Relaxed structures from a DFT study of these cases:
- an N vacancy with added H near the interface of h-BN on monolayer MoS2
- an N vacancy near the interface of h-BN on monolayer MoS2

They can include metastable forms and reference structures, such as a clean host or a free molecule. Learned potentials proposed many of the starting structures, and made any amorphous part.

A periodic cell (B126HMo26N126S52, charge -1), relaxed in r2SCAN+rVV10:
331
Lattice="11.4384 0 0 0 19.8119 0 0 0 16.3476" pbc="T T T"
S 4.432 0.194 1.516
S 1.351 0.956 1.516
S 9.709 1.722 1.516
S 6.633 2.483 1.514
S 3.555 3.246 1.515
S 0.471 4.008 1.515
S 8.829 4.772 1.509
S 5.757 5.532 1.509
S 2.676 6.293 1.516
S 11.03 7.055 1.514
S 7.951 7.811 1.509
S 4.873 8.575 1.514
S 1.792 9.338 1.518
S 10.15 10.097 1.518
S 7.071 10.857 1.518
S 3.989 11.623 1.518
S 0.911 12.385 1.518
S 9.272 13.146 1.518
S 6.189 13.91 1.518
S 3.109 14.672 1.518
S 0.032 15.434 1.518
S 8.392 16.198 1.518
S 5.31 16.959 1.518
S 2.23 17.719 1.517
S 10.59 18.483 1.517
S 7.511 19.246 1.517
Mo 11.03 0.45 3.072
Mo 7.951 1.213 3.071
Mo 4.873 1.974 3.071
Mo 1.793 2.736 3.071
Mo 10.148 3.501 3.073
Mo 7.073 4.264 3.067
Mo 3.997 5.023 3.073
Mo 0.912 5.785 3.071
Mo 9.268 6.546 3.067
Mo 6.195 7.305 3.068
Mo 3.114 8.069 3.072
Mo 0.032 8.83 3.073
Mo 8.39 9.588 3.075
Mo 5.311 10.352 3.073
Mo 2.231 11.116 3.074
Mo 10.59 11.877 3.074
Mo 7.51 12.639 3.074
Mo 4.429 13.402 3.074
Mo 1.351 14.164 3.074
Mo 9.711 14.926 3.074
Mo 6.63 15.689 3.074
Mo 3.55 16.45 3.073
Mo 0.471 17.212 3.073
Mo 8.831 17.976 3.073
Mo 5.751 18.736 3.072
Mo 2.671 19.498 3.072
S 4.433 0.195 4.627
S 1.351 0.957 4.627
S 9.708 1.722 4.627
S 6.633 2.485 4.624
S 3.555 3.245 4.627
S 0.471 4.008 4.627
S 8.828 4.771 4.625
S 5.757 5.531 4.625
S 2.675 6.293 4.627
S 11.029 7.053 4.625
S 7.95 7.81 4.626
S 4.874 8.573 4.626
S 1.793 9.337 4.628
S 10.151 10.096 4.629
S 7.07 10.858 4.629
S 3.989 11.622 4.629
S 0.911 12.385 4.63
S 9.271 13.147 4.63
S 6.189 13.911 4.629
S 3.109 14.673 4.63
S 0.033 15.435 4.63
S 8.392 16.199 4.629
S 5.31 16.96 4.628
S 2.231 17.72 4.629
S 10.59 18.484 4.628
S 7.511 19.247 4.627
N 7.207 4.726 7.848
B 7.48 6.142 7.846
N 8.844 6.614 7.848
N 6.39 7.087 7.841
N 8.842 0.01 7.949
N 6.39 0.482 7.939
B 6.662 1.898 7.927
N 8.025 2.368 7.917
N 5.572 2.841 7.937
B 8.298 3.784 7.895
B 5.845 4.256 7.899
N 9.66 4.254 7.93
N 4.755 5.199 7.919
B 9.932 5.67 7.909
B 5.029 6.614 7.889
B 0.127 7.557 7.934
N 3.939 7.558 7.916
N 1.488 8.029 7.941
B 9.114 8.029 7.886
B 6.663 8.501 7.891
N 10.476 8.501 7.914
B 4.213 8.973 7.928
N 8.025 8.974 7.907
B 1.761 9.444 7.939
N 5.574 9.445 7.934
N 3.123 9.916 7.944
B 10.747 9.916 7.947
N 0.671 10.388 7.946
N 1.488 14.633 7.946
B 1.76 16.048 7.94
N 3.123 16.519 7.945
N 0.671 16.992 7.938
B 7.48 19.35 7.945
B 5.028 0.011 7.962
B 2.578 0.484 8.008
B 0.127 0.955 8.012
N 3.939 0.955 7.996
N 1.489 1.426 8.043
B 9.115 1.426 7.954
N 10.476 1.897 7.999
B 4.211 2.37 7.992
B 1.761 2.842 8.048
N 3.122 3.313 8.031
B 10.749 3.313 7.996
N 0.671 3.784 8.04
B 3.395 4.728 7.989
B 0.944 5.199 8.004
N 2.305 5.67 7.997
N 11.293 6.141 7.953
B 2.578 7.085 7.952
B 8.297 10.388 7.977
B 5.847 10.859 7.995
N 9.658 10.86 7.986
B 3.396 11.331 7.971
N 7.208 11.331 8.027
B 0.943 11.803 7.961
N 4.758 11.802 8.011
N 2.306 12.274 7.964
B 9.93 12.274 8.01
N 11.292 12.747 7.982
B 5.03 13.217 8.027
N 8.841 13.218 8.049
B 2.578 13.689 7.967
B 0.125 14.161 7.97
N 3.94 14.16 7.993
B 9.113 14.632 8.024
B 6.662 15.103 8.033
N 10.474 15.104 7.983
B 4.212 15.575 7.979
N 8.024 15.576 8.025
N 5.573 16.047 7.999
B 10.747 16.519 7.96
B 8.296 16.99 7.983
B 5.845 17.462 7.971
N 9.658 17.463 7.963
B 3.395 17.936 7.956
N 7.207 17.934 7.963
B 0.944 18.408 7.962
N 4.756 18.407 7.957
N 2.305 18.88 7.971
B 9.931 18.879 7.961
N 11.293 19.351 7.979
B 7.48 12.745 8.054
N 6.391 13.689 8.06
N 7.478 6.143 10.873
B 7.207 4.736 11.048
B 8.832 6.612 11.049
N 8.293 3.789 11.136
N 5.847 4.259 11.138
N 9.926 5.673 11.14
N 5.031 6.614 11.14
B 6.395 7.08 11.05
N 9.111 8.026 11.138
N 6.662 8.497 11.138
N 9.111 1.429 11.245
N 6.661 1.901 11.226
B 10.473 1.902 11.249
N 4.212 2.372 11.249
B 8.022 2.377 11.211
B 5.574 2.848 11.213
N 10.744 3.315 11.231
B 9.654 4.259 11.171
N 3.394 4.729 11.236
B 4.757 5.201 11.174
B 11.286 6.142 11.218
N 0.124 7.557 11.235
B 3.942 7.555 11.218
B 10.47 8.496 11.217
N 4.211 8.971 11.233
B 8.022 8.968 11.171
B 5.575 9.438 11.215
N 8.295 10.385 11.23
N 5.845 10.856 11.249
B 7.207 11.328 11.25
N 5.028 0.013 11.258
B 8.84 0.016 11.258
N 2.577 0.484 11.261
B 6.389 0.487 11.252
N 0.124 0.956 11.259
B 3.939 0.959 11.261
B 1.487 1.429 11.263
N 1.759 2.843 11.261
B 3.122 3.316 11.254
B 0.668 3.787 11.252
N 0.94 5.201 11.251
B 2.303 5.671 11.254
N 2.578 7.086 11.252
B 1.486 8.027 11.26
N 1.759 9.443 11.265
B 3.122 9.913 11.261
N 10.745 9.913 11.252
B 0.668 10.384 11.266
B 9.656 10.856 11.251
N 3.393 11.33 11.264
N 0.942 11.802 11.265
B 4.756 11.799 11.262
B 2.304 12.272 11.266
N 9.929 12.274 11.259
N 7.479 12.745 11.258
B 11.291 12.745 11.263
N 5.027 13.217 11.261
B 8.84 13.217 11.259
N 2.576 13.689 11.26
B 6.389 13.689 11.26
N 0.125 14.162 11.258
B 3.938 14.16 11.26
B 1.487 14.633 11.259
N 9.113 14.634 11.256
N 6.662 15.106 11.256
B 10.474 15.106 11.257
N 4.21 15.577 11.256
B 8.023 15.578 11.257
N 1.759 16.049 11.255
B 5.572 16.049 11.257
B 3.121 16.521 11.257
N 10.747 16.522 11.255
B 0.67 16.994 11.257
N 8.296 16.994 11.256
N 5.845 17.465 11.256
B 9.657 17.466 11.258
N 3.394 17.937 11.257
B 7.206 17.938 11.258
N 0.942 18.409 11.258
B 4.756 18.41 11.259
B 2.304 18.882 11.26
N 9.929 18.881 11.259
N 7.478 19.353 11.257
B 11.291 19.354 11.261
H 7.456 6.153 13.127
B 7.472 6.145 14.347
B 1.755 2.848 14.449
B 7.471 12.741 14.45
N 6.383 13.689 14.443
B 5.02 0.01 14.547
B 2.569 0.486 14.493
B 0.118 0.96 14.487
N 3.93 0.952 14.51
N 1.482 1.428 14.454
N 10.469 1.898 14.501
B 4.206 2.371 14.53
N 3.118 3.315 14.471
B 10.735 3.323 14.506
N 0.666 3.787 14.456
B 3.402 4.734 14.52
B 0.943 5.204 14.514
N 2.305 5.674 14.512
B 8.287 10.376 14.535
B 5.838 10.859 14.534
N 9.651 10.861 14.521
B 3.388 11.334 14.542
N 7.2 11.331 14.481
B 0.936 11.805 14.546
N 4.749 11.808 14.5
N 2.297 12.279 14.542
B 9.921 12.271 14.495
N 11.283 12.748 14.523
B 5.021 13.218 14.479
N 8.833 13.217 14.452
B 2.57 13.691 14.538
B 0.116 14.161 14.536
N 3.932 14.163 14.51
B 9.104 14.63 14.48
B 6.654 15.102 14.47
N 10.465 15.104 14.522
B 4.203 15.576 14.524
N 8.015 15.574 14.478
N 5.565 16.046 14.504
B 10.738 16.519 14.545
B 8.288 16.989 14.521
B 5.837 17.461 14.533
N 9.65 17.461 14.54
B 3.385 17.936 14.547
N 7.199 17.931 14.54
B 0.935 18.41 14.541
N 4.747 18.404 14.546
N 2.296 18.879 14.53
B 9.923 18.879 14.541
N 11.285 19.352 14.522
N 8.835 0.006 14.557
N 6.381 0.475 14.576
B 9.106 1.426 14.566
B 6.655 1.895 14.618
N 8.019 2.357 14.639
N 5.562 2.831 14.62
N 9.652 4.257 14.586
N 4.755 5.202 14.605
N 11.299 6.144 14.599
B 2.575 7.09 14.58
B 0.124 7.559 14.61
N 1.485 8.035 14.58
N 10.479 8.508 14.644
B 4.205 8.977 14.626
N 8.019 8.972 14.62
B 1.755 9.448 14.58
N 5.563 9.457 14.633
N 3.115 9.924 14.578
B 10.742 9.916 14.579
N 0.666 10.394 14.567
N 1.479 14.634 14.56
B 1.751 16.049 14.565
N 3.114 16.52 14.559
N 0.662 16.992 14.567
B 7.472 19.348 14.563
B 8.277 3.788 14.674
B 5.856 4.254 14.674
B 9.923 5.686 14.657
B 5.035 6.628 14.692
N 3.927 7.566 14.65
B 9.114 8.015 14.685
B 6.648 8.491 14.691
N 7.198 4.7 14.76
N 8.863 6.622 14.755
N 6.366 7.106 14.781

A periodic cell (B126HMo26N126S52, charge +1), relaxed in r2SCAN+rVV10:
331
Lattice="11.4384 0 0 0 19.8119 0 0 0 16.3476" pbc="T T T"
S 10.398 0.754 1.528
S 7.318 1.515 1.525
S 4.238 2.279 1.526
S 1.161 3.039 1.524
S 9.518 3.796 1.517
S 6.432 4.561 1.517
S 3.356 5.329 1.521
S 0.285 6.091 1.516
S 8.636 6.856 1.496
S 5.549 7.623 1.516
S 2.479 8.384 1.52
S 10.844 9.15 1.517
S 7.755 9.915 1.518
S 4.675 10.672 1.523
S 1.601 11.433 1.526
S 9.959 12.198 1.527
S 6.878 12.957 1.529
S 3.799 13.715 1.53
S 0.718 14.479 1.531
S 9.078 15.241 1.532
S 6 16 1.532
S 2.92 16.762 1.533
S 11.276 17.525 1.532
S 8.199 18.285 1.531
S 5.121 19.046 1.531
S 2.04 19.808 1.53
Mo 8.639 0.252 3.084
Mo 5.56 1.014 3.083
Mo 2.479 1.775 3.083
Mo 10.837 2.535 3.078
Mo 7.757 3.297 3.074
Mo 4.676 4.061 3.076
Mo 1.598 4.821 3.075
Mo 9.957 5.583 3.062
Mo 6.875 6.348 3.061
Mo 3.795 7.11 3.073
Mo 0.719 7.872 3.072
Mo 9.078 8.636 3.062
Mo 5.996 9.398 3.073
Mo 2.918 10.159 3.079
Mo 11.279 10.922 3.078
Mo 8.199 11.685 3.079
Mo 5.118 12.444 3.083
Mo 2.039 13.206 3.085
Mo 10.398 13.97 3.086
Mo 7.319 14.731 3.087
Mo 4.24 15.492 3.088
Mo 1.159 16.255 3.089
Mo 9.518 17.018 3.088
Mo 6.441 17.779 3.088
Mo 3.361 18.541 3.088
Mo 0.279 19.303 3.087
S 2.04 0.002 4.642
S 10.397 0.763 4.64
S 7.319 1.525 4.637
S 4.24 2.287 4.637
S 1.158 3.047 4.634
S 9.517 3.81 4.626
S 6.437 4.574 4.625
S 3.356 5.332 4.63
S 0.275 6.092 4.624
S 8.636 6.855 4.613
S 5.557 7.616 4.624
S 2.476 8.378 4.631
S 10.835 9.14 4.626
S 7.76 9.902 4.627
S 4.678 10.663 4.635
S 1.599 11.425 4.637
S 9.959 12.189 4.637
S 6.88 12.95 4.639
S 3.799 13.71 4.642
S 0.718 14.475 4.643
S 9.078 15.238 4.643
S 6.001 15.999 4.644
S 2.92 16.762 4.645
S 11.276 17.526 4.644
S 8.199 18.289 4.644
S 5.122 19.051 4.643
N 8.624 0.309 7.926
B 8.897 1.724 7.935
B 6.445 2.195 7.948
N 10.259 2.196 7.943
N 7.808 2.669 7.949
B 1.543 3.138 7.95
N 2.905 3.611 7.943
B 3.177 5.026 7.945
N 2.087 5.97 7.948
B 2.36 7.385 7.942
N 3.722 7.856 7.943
N 1.269 8.328 7.95
B 3.994 9.271 7.936
B 1.543 9.744 7.934
N 2.905 10.215 7.92
N 0.453 10.687 7.945
B 3.177 11.632 7.938
N 4.539 12.103 7.948
B 7.262 19.648 7.945
B 4.811 0.307 7.987
B 2.36 0.779 7.993
N 6.172 0.78 7.952
N 3.721 1.252 7.98
B 11.348 1.251 7.956
N 1.271 1.723 7.964
B 3.994 2.666 7.953
N 5.356 3.139 7.954
B 10.531 3.611 7.964
N 0.453 4.083 7.96
B 8.08 4.083 7.983
B 5.629 4.554 7.97
N 9.441 4.555 7.999
N 6.991 5.027 8.005
B 0.726 5.498 7.966
N 4.54 5.498 7.963
B 9.714 5.969 8.015
B 7.262 6.441 8.02
N 11.074 6.442 8.002
B 4.812 6.912 7.969
N 8.624 6.913 8.047
N 6.174 7.384 8.009
B 11.347 7.857 7.985
B 8.896 8.329 8.023
B 6.445 8.799 7.993
N 10.257 8.8 8.007
N 7.807 9.271 8.015
N 5.357 9.742 7.958
B 10.53 10.215 7.972
B 8.079 10.687 7.979
B 5.628 11.159 7.952
N 9.441 11.158 7.971
N 6.99 11.63 7.96
B 0.727 12.103 7.952
N 2.088 12.575 7.958
B 9.714 12.574 7.956
B 7.262 13.046 7.955
N 11.076 13.046 7.963
B 4.811 13.519 7.979
N 8.624 13.517 7.951
B 2.361 13.99 8.004
N 6.173 13.99 7.973
N 3.722 14.462 8.021
B 11.349 14.462 7.99
N 1.272 14.933 8.029
B 8.897 14.933 7.961
B 6.445 15.405 7.987
N 10.259 15.404 7.982
B 3.994 15.877 8.046
N 7.807 15.876 7.966
N 5.356 16.348 8.028
B 10.532 16.819 7.992
N 0.455 17.29 8.035
B 8.079 17.291 7.962
B 5.628 17.762 8.011
N 9.442 17.762 7.961
N 6.989 18.234 7.968
B 0.727 18.705 8.017
N 4.538 18.706 8.03
N 2.088 19.177 8.037
B 9.715 19.177 7.95
N 11.076 19.648 7.971
B 1.544 16.348 8.052
N 2.905 16.819 8.076
B 3.177 18.233 8.053
B 8.626 6.911 11.116
B 10.259 2.19 11.248
B 7.808 2.66 11.24
B 5.357 3.134 11.247
N 10.532 3.609 11.239
B 0.457 4.079 11.241
N 8.081 4.08 11.223
B 9.443 4.545 11.206
N 5.63 4.552 11.239
B 6.99 5.018 11.205
N 0.728 5.496 11.24
B 4.54 5.495 11.239
B 2.091 5.968 11.245
N 9.714 5.968 11.187
N 7.265 6.439 11.185
B 11.083 6.44 11.206
N 4.813 6.911 11.238
B 6.17 7.386 11.205
B 3.723 7.856 11.244
N 11.35 7.854 11.223
B 1.276 8.328 11.24
N 8.898 8.324 11.186
N 6.447 8.798 11.223
B 10.265 8.801 11.206
B 7.805 9.274 11.206
B 5.355 9.744 11.239
N 10.532 10.212 11.239
B 0.457 10.687 11.247
N 8.081 10.684 11.239
B 9.443 11.158 11.241
B 6.99 11.63 11.248
N 4.812 0.306 11.259
B 8.625 0.304 11.255
N 2.361 0.779 11.26
B 6.173 0.775 11.255
B 3.723 1.248 11.258
N 11.348 1.25 11.258
B 1.272 1.72 11.257
N 8.897 1.721 11.252
N 6.447 2.193 11.252
N 3.996 2.666 11.258
N 1.544 3.137 11.257
B 2.907 3.607 11.254
N 3.179 5.024 11.254
N 2.362 7.383 11.251
N 3.996 9.27 11.251
N 1.545 9.741 11.252
B 2.906 10.215 11.252
N 5.629 11.156 11.252
N 3.178 11.628 11.257
N 0.727 12.099 11.257
B 4.539 12.102 11.255
B 2.089 12.573 11.256
N 9.714 12.57 11.256
N 7.263 13.042 11.258
B 11.076 13.044 11.256
N 4.812 13.514 11.259
B 8.625 13.515 11.257
N 2.361 13.986 11.259
B 6.173 13.987 11.257
B 3.722 14.459 11.257
N 11.348 14.457 11.26
B 1.271 14.93 11.258
N 8.897 14.929 11.26
N 6.446 15.401 11.259
B 10.258 15.401 11.259
N 3.995 15.873 11.258
B 7.807 15.873 11.259
N 1.543 16.344 11.259
B 5.356 16.344 11.257
B 2.905 16.816 11.257
N 10.531 16.816 11.26
B 0.454 17.287 11.258
N 8.08 17.287 11.259
N 5.629 17.759 11.258
B 9.441 17.758 11.258
N 3.178 18.232 11.259
B 6.99 18.23 11.257
N 0.726 18.703 11.26
B 4.539 18.702 11.257
B 2.088 19.174 11.258
N 9.714 19.174 11.259
N 7.263 19.646 11.258
B 11.076 19.645 11.258
H 8.63 6.9 13.162
N 8.626 6.904 14.201
B 8.909 8.384 14.45
N 2.91 16.812 14.441
B 4.814 0.298 14.525
B 2.364 0.767 14.522
N 3.725 1.242 14.535
B 8.08 4.066 14.522
N 9.447 4.545 14.516
N 6.989 5.017 14.507
B 9.763 5.919 14.46
B 7.203 6.412 14.452
N 11.079 6.431 14.51
B 4.798 6.9 14.549
N 6.17 7.374 14.5
B 11.354 7.852 14.518
B 6.44 8.798 14.509
N 10.259 8.797 14.505
N 7.809 9.268 14.498
N 5.36 9.732 14.547
B 8.082 10.697 14.545
B 4.815 13.514 14.532
B 2.366 13.986 14.507
N 6.176 13.984 14.543
N 3.727 14.455 14.491
B 11.354 14.458 14.528
N 1.277 14.926 14.487
B 6.449 15.401 14.529
N 10.264 15.398 14.538
B 3.999 15.871 14.468
B 1.549 16.341 14.464
N 5.36 16.342 14.488
B 10.537 16.813 14.525
N 0.459 17.283 14.483
B 5.632 17.756 14.503
B 3.182 18.225 14.461
N 6.993 18.229 14.546
B 0.732 18.695 14.499
N 4.543 18.699 14.484
N 2.092 19.168 14.479
N 11.081 19.639 14.544
N 8.628 0.303 14.585
N 6.176 0.775 14.558
B 11.354 1.238 14.561
N 1.275 1.713 14.554
B 8.902 1.712 14.577
B 6.446 2.184 14.564
N 10.263 2.186 14.577
B 3.994 2.653 14.564
N 7.811 2.664 14.56
B 1.549 3.123 14.571
N 5.357 3.13 14.565
N 2.907 3.6 14.577
B 10.543 3.589 14.561
N 0.457 4.073 14.566
B 5.617 4.537 14.551
B 3.177 5.011 14.575
B 0.738 5.48 14.558
N 4.539 5.488 14.558
N 2.089 5.96 14.572
B 2.359 7.374 14.568
N 3.72 7.847 14.568
N 1.267 8.319 14.555
B 3.993 9.264 14.568
B 1.545 9.74 14.573
N 2.907 10.206 14.584
B 10.537 10.225 14.55
N 0.457 10.682 14.571
B 5.63 11.156 14.558
N 9.444 11.154 14.555
B 3.18 11.626 14.567
N 6.992 11.625 14.56
B 0.732 12.102 14.562
N 4.543 12.094 14.56
N 2.093 12.568 14.55
B 9.719 12.576 14.566
B 7.266 13.046 14.564
N 11.08 13.041 14.556
N 8.628 13.513 14.571
B 8.902 14.93 14.559
N 7.811 15.871 14.552
B 8.084 17.285 14.554
N 9.446 17.756 14.555
B 9.719 19.168 14.564
B 7.266 19.641 14.565

A periodic cell (B126HMo26N126S52, charge +1), relaxed in r2SCAN+rVV10:
331
Lattice="11.4384 0 0 0 19.8119 0 0 0 16.3476" pbc="T T T"
S 2.541 0.38 1.527
S 10.902 1.14 1.525
S 7.821 1.896 1.518
S 4.735 2.662 1.518
S 1.658 3.43 1.521
S 10.026 4.192 1.516
S 6.939 4.956 1.496
S 3.852 5.724 1.515
S 0.781 6.485 1.519
S 9.147 7.25 1.516
S 6.058 8.016 1.517
S 2.978 8.773 1.522
S 11.342 9.534 1.524
S 8.262 10.299 1.525
S 5.181 11.058 1.528
S 2.102 11.816 1.529
S 10.46 12.58 1.531
S 7.38 13.342 1.531
S 4.304 14.102 1.532
S 1.224 14.864 1.532
S 9.58 15.626 1.532
S 6.502 16.386 1.531
S 3.424 17.148 1.531
S 0.343 17.909 1.531
S 8.701 18.667 1.528
S 5.621 19.427 1.526
Mo 9.141 0.635 3.079
Mo 6.06 1.398 3.075
Mo 2.979 2.161 3.076
Mo 11.339 2.923 3.075
Mo 8.26 3.684 3.062
Mo 5.177 4.448 3.062
Mo 2.098 5.211 3.073
Mo 10.46 5.973 3.071
Mo 7.381 6.737 3.061
Mo 4.299 7.499 3.072
Mo 1.221 8.26 3.078
Mo 9.581 9.023 3.077
Mo 6.502 9.786 3.078
Mo 3.421 10.545 3.082
Mo 0.342 11.307 3.084
Mo 8.701 12.071 3.085
Mo 5.622 12.832 3.086
Mo 2.543 13.593 3.088
Mo 10.901 14.356 3.088
Mo 7.821 15.119 3.088
Mo 4.744 15.88 3.088
Mo 1.664 16.642 3.088
Mo 10.021 17.403 3.087
Mo 6.942 18.164 3.085
Mo 3.863 18.926 3.084
Mo 0.782 19.688 3.083
S 2.542 0.388 4.638
S 10.9 1.148 4.635
S 7.82 1.911 4.627
S 4.74 2.674 4.626
S 1.658 3.434 4.631
S 10.016 4.194 4.624
S 6.94 4.957 4.613
S 3.86 5.718 4.624
S 0.779 6.48 4.63
S 9.138 7.241 4.625
S 6.063 8.002 4.625
S 2.981 8.764 4.633
S 11.339 9.525 4.636
S 8.261 10.29 4.636
S 5.183 11.05 4.638
S 2.103 11.811 4.641
S 10.46 12.575 4.642
S 7.381 13.339 4.643
S 4.304 14.1 4.644
S 1.224 14.863 4.644
S 9.58 15.627 4.644
S 6.502 16.389 4.644
S 3.425 17.152 4.643
S 0.343 17.914 4.643
S 8.701 18.675 4.64
S 5.622 19.437 4.638
N 1.114 1.599 7.945
B 1.386 3.014 7.949
N 0.296 3.958 7.947
B 0.569 5.373 7.938
N 1.931 5.844 7.942
N 10.917 6.317 7.938
B 2.203 7.26 7.935
B 11.19 7.733 7.927
N 1.114 8.204 7.92
N 10.101 8.676 7.938
B 1.386 9.621 7.946
B 5.471 17.637 7.941
N 6.834 18.11 7.928
N 4.382 18.581 7.947
B 7.106 19.525 7.945
B 4.655 0.184 7.955
N 8.467 0.185 7.953
B 2.203 0.655 7.954
N 6.017 0.658 7.965
N 3.566 1.128 7.963
B 11.19 1.127 7.95
B 8.739 1.6 7.974
B 6.289 2.071 7.998
N 10.101 2.072 7.964
B 3.838 2.542 7.983
N 7.65 2.544 8.011
N 5.2 3.015 8.02
N 2.749 3.486 7.972
B 10.373 3.486 7.965
B 7.922 3.958 8.017
B 5.471 4.429 8.025
N 9.283 4.43 7.997
B 3.021 4.901 7.973
N 6.833 4.902 8.045
N 4.382 5.372 8.01
B 9.556 5.845 7.973
B 7.105 6.317 8.011
B 4.654 6.788 7.988
N 8.466 6.788 7.99
N 6.016 7.259 8.002
N 3.565 7.731 7.955
B 8.739 8.204 7.958
B 6.288 8.676 7.967
B 3.837 9.148 7.95
N 7.65 9.147 7.958
N 5.199 9.618 7.953
N 2.748 10.091 7.955
B 10.374 10.092 7.956
N 0.297 10.564 7.972
B 7.923 10.563 7.953
B 5.471 11.035 7.953
N 9.285 11.035 7.969
B 3.02 11.508 7.987
N 6.833 11.506 7.95
B 0.57 11.979 8.018
N 4.382 11.979 7.975
N 1.931 12.45 8.032
B 9.558 12.45 8.001
B 7.106 12.922 7.963
N 10.919 12.921 8.043
B 4.654 13.394 7.985
N 8.469 13.393 7.99
B 2.203 13.865 8.048
N 6.016 13.865 7.964
N 3.564 14.337 8.022
B 8.741 14.808 7.996
B 6.289 15.279 7.958
N 10.102 15.279 8.037
B 3.837 15.751 7.999
N 7.651 15.751 7.96
B 1.386 16.222 8.043
N 5.198 16.223 7.957
N 2.747 16.694 8.015
B 10.374 16.693 8.013
N 0.297 17.165 8.026
B 7.923 17.165 7.95
N 9.285 17.637 7.97
B 3.02 18.108 7.976
B 0.569 18.579 7.983
N 1.931 19.052 7.969
B 9.557 19.052 7.958
N 10.918 19.524 7.96
B 11.192 14.336 8.057
N 1.114 14.808 8.074
B 6.836 4.903 11.115
B 8.47 0.183 11.248
B 6.018 0.653 11.241
B 3.567 1.127 11.248
N 8.742 1.601 11.24
N 6.291 2.072 11.223
B 10.106 2.071 11.241
N 3.841 2.545 11.239
B 7.654 2.538 11.206
B 5.2 3.011 11.205
B 2.75 3.488 11.239
N 10.377 3.489 11.239
B 0.302 3.96 11.245
N 7.925 3.961 11.186
N 5.476 4.432 11.184
B 9.293 4.432 11.205
N 3.024 4.904 11.237
N 0.573 5.376 11.25
B 4.381 5.378 11.204
B 1.934 5.849 11.243
N 9.56 5.847 11.222
N 7.109 6.317 11.186
B 10.925 6.321 11.238
N 4.657 6.79 11.221
B 8.475 6.794 11.205
N 2.206 7.262 11.249
B 6.016 7.267 11.205
B 3.566 7.737 11.238
N 8.742 8.205 11.238
N 6.291 8.677 11.238
B 10.106 8.679 11.246
B 7.653 9.151 11.239
B 5.201 9.623 11.246
N 4.657 0.186 11.253
N 2.206 0.658 11.259
N 11.193 1.13 11.257
B 1.117 1.6 11.254
N 1.39 3.017 11.254
N 11.194 7.734 11.25
B 1.117 8.208 11.251
N 3.84 9.149 11.251
N 1.389 9.62 11.256
B 2.75 10.094 11.254
N 10.376 10.092 11.256
B 0.299 10.566 11.256
N 7.925 10.563 11.255
N 5.474 11.035 11.257
B 9.287 11.037 11.255
N 3.023 11.507 11.258
B 6.835 11.508 11.255
N 0.571 11.978 11.258
B 4.384 11.98 11.256
N 9.558 12.45 11.259
B 1.933 12.451 11.257
N 7.107 12.921 11.259
B 10.92 12.923 11.257
N 4.657 13.393 11.259
B 8.469 13.394 11.258
N 2.205 13.865 11.258
B 6.018 13.865 11.258
B 3.567 14.337 11.257
N 11.192 14.337 11.259
B 1.116 14.809 11.257
N 8.741 14.809 11.26
N 6.29 15.28 11.259
B 10.103 15.28 11.258
N 3.839 15.752 11.258
B 7.652 15.751 11.258
N 1.388 16.224 11.259
B 5.201 16.223 11.257
B 2.75 16.695 11.257
N 10.376 16.696 11.26
B 0.299 17.167 11.258
N 7.925 17.167 11.259
N 5.474 17.639 11.258
B 9.286 17.637 11.258
N 3.023 18.111 11.259
B 6.835 18.108 11.256
N 0.572 18.583 11.261
B 4.384 18.58 11.255
B 1.933 19.053 11.258
N 9.559 19.055 11.259
N 7.108 19.526 11.253
B 10.921 19.525 11.257
H 6.849 4.915 13.162
N 6.84 4.908 14.202
B 5.417 4.413 14.443
N 1.123 14.813 14.442
N 6.025 0.665 14.547
B 6.294 2.067 14.507
B 3.831 2.538 14.538
N 7.661 2.546 14.503
N 5.202 3.018 14.491
N 2.753 3.489 14.548
B 7.976 3.921 14.457
N 9.292 4.432 14.515
B 3.011 4.901 14.543
N 4.384 5.375 14.496
B 9.568 5.853 14.529
B 7.123 6.386 14.463
B 4.654 6.799 14.512
N 8.473 6.798 14.522
N 6.023 7.269 14.51
N 3.574 7.733 14.548
N 0.307 10.569 14.536
N 9.294 11.042 14.548
B 3.028 11.515 14.523
B 0.58 11.987 14.492
N 4.39 11.985 14.539
N 1.94 12.456 14.479
B 9.568 12.459 14.516
N 10.929 12.927 14.473
B 4.662 13.402 14.529
N 8.477 13.399 14.529
B 2.212 13.871 14.466
N 3.573 14.343 14.492
B 11.201 14.342 14.458
B 8.75 14.814 14.521
N 10.111 15.284 14.48
B 3.845 15.757 14.514
B 1.395 16.226 14.472
N 2.756 16.7 14.499
B 10.384 16.696 14.503
N 0.306 17.169 14.49
N 9.294 17.64 14.546
B 3.028 18.111 14.537
B 0.578 18.58 14.533
N 1.938 19.055 14.546
B 4.66 0.186 14.558
N 8.477 0.187 14.569
B 2.208 0.654 14.565
N 3.571 1.131 14.557
B 11.201 1.124 14.572
N 1.121 1.602 14.576
B 8.757 1.591 14.552
N 10.109 2.074 14.562
B 1.39 3.013 14.571
B 10.391 3.481 14.558
N 0.303 3.961 14.572
B 0.572 5.375 14.572
N 1.934 5.848 14.568
N 10.919 6.32 14.566
B 2.207 7.265 14.568
B 11.197 7.741 14.578
N 1.121 8.207 14.582
B 8.751 8.226 14.563
B 6.296 8.698 14.556
N 10.109 8.684 14.576
B 3.844 9.157 14.557
N 7.657 9.156 14.566
B 1.394 9.627 14.558
N 5.206 9.627 14.565
N 2.756 10.096 14.55
B 10.384 10.104 14.556
B 7.932 10.578 14.567
B 5.479 11.047 14.564
N 6.842 11.514 14.569
B 7.115 12.931 14.555
N 6.025 13.872 14.553
B 6.298 15.286 14.558
N 7.66 15.757 14.556
N 5.207 16.23 14.556
B 7.933 17.169 14.565
B 5.48 17.642 14.571
N 6.842 18.116 14.585
N 4.39 18.588 14.565
B 9.568 19.051 14.561
B 7.115 19.526 14.569
N 10.927 19.526 14.559
